Calculated properties

When AlNiS2 in I212121 is calculated with r2SCAN meta-GGA, the centroid of the Ni-projected phonon DOS is 143 1/cm, the centroid of the Al-projected phonon DOS is 320 1/cm and the centroid of the S-projected phonon DOS is 287 1/cm.
When La2STe2 in Cmc21 is calculated with r2SCAN+rVV10, the centroid of the La-projected phonon DOS is 102 1/cm, the centroid of the Te-projected phonon DOS is 92 1/cm and the centroid of the S-projected phonon DOS is 228 1/cm.
When Fe3Y in P63/mmc is calculated with r2SCAN meta-GGA, the centroid of the Y-projected phonon DOS is 146 1/cm and the centroid of the Fe-projected phonon DOS is 178 1/cm.
When Hf6Pt7Al16 in Fm-3m is calculated with r2SCAN meta-GGA, the centroid of the Hf-projected phonon DOS is 116 1/cm, the centroid of the Pt-projected phonon DOS is 111 1/cm and the centroid of the Al-projected phonon DOS is 297 1/cm.
When BaLu2S4 in Pnma is calculated with r2SCAN meta-GGA, the centroid of the Ba-projected phonon DOS is 94 1/cm, the centroid of the Lu-projected phonon DOS is 103 1/cm and the centroid of the S-projected phonon DOS is 229 1/cm.
We ran r2SCAN meta-GGA on SrZn2N2 in P-3m1 and found that its centroid of the Sr-projected phonon DOS is 151 1/cm, its centroid of the Zn-projected phonon DOS is 170 1/cm and its centroid of the N-projected phonon DOS is 412 1/cm.
We ran r2SCAN meta-GGA on BiCu3S4 in Pmn21 and found that its centroid of the Bi-projected phonon DOS is 76 1/cm, its centroid of the Cu-projected phonon DOS is 132 1/cm and its centroid of the S-projected phonon DOS is 233 1/cm.
We ran r2SCAN meta-GGA on BiO19Ta7 in P-6c2 and found that its centroid of the Bi-projected phonon DOS is 79 1/cm, its centroid of the Ta-projected phonon DOS is 179 1/cm and its centroid of the O-projected phonon DOS is 455 1/cm.
When O2Pd in P63mc is calculated with r2SCAN+rVV10, the centroid of the Pd-projected phonon DOS is 267 1/cm and the centroid of the O-projected phonon DOS is 503 1/cm.
We ran r2SCAN+U on Sr2NiMoO6 in I4/m and found that its centroid of the Sr-projected phonon DOS is 125 1/cm, its centroid of the Ni-projected phonon DOS is 228 1/cm, its centroid of the Mo-projected phonon DOS is 276 1/cm and its centroid of the O-projected phonon DOS is 411 1/cm.
We ran r2SCAN meta-GGA on Ba6O12Ru2Zn in C2/m and found that its centroid of the Ba-projected phonon DOS is 108 1/cm, its centroid of the Zn-projected phonon DOS is 167 1/cm, its centroid of the Ru-projected phonon DOS is 258 1/cm and its centroid of the O-projected phonon DOS is 361 1/cm.
We ran r2SCAN+rVV10 on AgGaSTe in Cc and found that its centroid of the Ag-projected phonon DOS is 74 1/cm, its centroid of the Ga-projected phonon DOS is 169 1/cm, its centroid of the Te-projected phonon DOS is 115 1/cm and its centroid of the S-projected phonon DOS is 257 1/cm.
We ran r2SCAN meta-GGA on L12 LaSn3 and found that its centroid of the La-projected phonon DOS is 90 1/cm and its centroid of the Sn-projected phonon DOS is 80 1/cm.
When InO in I4/mmm is calculated with r2SCAN meta-GGA, the centroid of the In-projected phonon DOS is 152 1/cm and the centroid of the O-projected phonon DOS is 409 1/cm.
When N5NbSr5 in Pbcm is calculated with r2SCAN meta-GGA, the centroid of the Sr-projected phonon DOS is 134 1/cm, the centroid of the Nb-projected phonon DOS is 262 1/cm and the centroid of the N-projected phonon DOS is 393 1/cm.
When LuY7O12 in I212121 is calculated with r2SCAN meta-GGA, the centroid of the Lu-projected phonon DOS is 139 1/cm, the centroid of the Y-projected phonon DOS is 200 1/cm and the centroid of the O-projected phonon DOS is 404 1/cm.
When BaNi2S4 in P21/m is calculated with r2SCAN meta-GGA, the centroid of the Ba-projected phonon DOS is 82 1/cm, the centroid of the Ni-projected phonon DOS is 211 1/cm and the centroid of the S-projected phonon DOS is 271 1/cm.
When Ga2O4V in Imma is calculated with r2SCAN+U, the centroid of the Ga-projected phonon DOS is 234 1/cm, the centroid of the V-projected phonon DOS is 293 1/cm and the centroid of the O-projected phonon DOS is 470 1/cm.
We ran r2SCAN meta-GGA on Lu2S3 in R-3c and found that its centroid of the Lu-projected phonon DOS is 103 1/cm and its centroid of the S-projected phonon DOS is 236 1/cm.
We ran r2SCAN meta-GGA on Pd9Si2 in Pnma and found that its centroid of the Pd-projected phonon DOS is 137 1/cm and its centroid of the Si-projected phonon DOS is 275 1/cm.
We ran r2SCAN meta-GGA on As3CsZn4 in P4/mmm and found that its centroid of the Cs-projected phonon DOS is 54 1/cm, its centroid of the Zn-projected phonon DOS is 121 1/cm and its centroid of the As-projected phonon DOS is 143 1/cm.
When AsCuS2 in Pnma is calculated with r2SCAN+rVV10, the centroid of the Cu-projected phonon DOS is 130 1/cm, the centroid of the As-projected phonon DOS is 144 1/cm and the centroid of the S-projected phonon DOS is 252 1/cm.
We ran r2SCAN+rVV10 on Ag2Al2Bi2Cl8S3 in P-62c and found that its centroid of the Ag-projected phonon DOS is 76 1/cm, its centroid of the Bi-projected phonon DOS is 78 1/cm, its centroid of the Al-projected phonon DOS is 360 1/cm, its centroid of the S-projected phonon DOS is 262 1/cm and its centroid of the Cl-projected phonon DOS is 158 1/cm.
We ran r2SCAN meta-GGA on AgCdCuSe4Si in I-4 and found that its centroid of the Ag-projected phonon DOS is 76 1/cm, its centroid of the Cu-projected phonon DOS is 115 1/cm, its centroid of the Cd-projected phonon DOS is 90 1/cm, its centroid of the Si-projected phonon DOS is 346 1/cm and its centroid of the Se-projected phonon DOS is 154 1/cm.